formula & symmetry & theory & lattice constant a [Å] & lattice constant b [Å] & lattice constant c [Å] & experiment \\
\hline
cadmium antimonide (CdSb) & Pbca & PBE & 6.594 & 8.415 & 8.725 & a = 6.471 Å (286 K, on the paper's own axes) \\